Calculated properties

formula & symmetry & theory & remark & κ_L perpendicular to c at 300 K [W/m-K] \\
\hline
otavite (cadmium carbonate) & R-3c, no. 167 & PBEsol & doubtful & 4.065 \\